Calculated properties

solution-phase equilibrium NH$_{2}$OH + [Cd(H$_{2}$O)$_{7}$]²⁺ ⇌ [Cd(NH$_{2}$OH)(H$_{2}$O)$_{5}$]²⁺ + 2 H$_{2}$O (solvent: water), ligand, in any protonation state: hydroxylamine; PBE0-D3(BJ)/SMD//B3LYP-D4 with no outer waters (remark: the same calculation in ωB97M-V/SMD missed its lab check; the method's mean absolute error on like measurements is 8.8 log units); binding constant expressed as log10 K at 25 °C: 3.8
the aqueous equilibrium [SnF3(H2O)3]⁺ + F⁻ ⇌ [SnF4(H2O)2] + H2O; ωB97M-V/SMD//B3LYP-D4 with no outer waters (remark: this method missed its lab check; the method's mean absolute error on like measurements is 8.1 log units); binding constant expressed as log10 K at 25 °C: 24.4; Δ$_{r}$G⦵(25 °C): -139.5 kJ/mol
solution equilibrium Cl^- + [Ir(H2O)6]^3+ <=> [IrCl(H2O)5]^2+ + H2O with water as the solvent; ωB97M-V/SMD//B3LYP-D4 with 12 explicit outer waters plus a DLPNO-CCSD(T) correction found without them (remark: the same calculation in ωB97M-V/SMD missed its lab check; the method's mean absolute error on like measurements is 2.3 log units); binding constant expressed as log10 K at 25 °C: 6.1
the aqueous equilibrium [Ga(H2O)6]³⁺ + C4H5NO4²⁻ ⇌ [Ga(C4H5NO4)(H2O)3]⁺ + 3 H2O, ligand, in any protonation state: L-aspartate; DLPNO-CCSD(T)/CBS//B3LYP-D4 plus ωB97M-V/SMD solvation with no outer waters (remark: the same calculation in ωB97M-V/SMD missed its lab check; the method's mean absolute error on like measurements is 9.5 log units); binding constant expressed as log10 K at 25 °C: 37.2